Simulation summary

Q: What does GGA-PBEsol give for Au4C6Se5S (P1) (remark: doubtful: the cell and its end members may not have kept one structure)?
A: The formation energy referenced to the P-1 phases of Au2C3S3 and Au2C3Se3 is 1.103 meV atom⁻¹.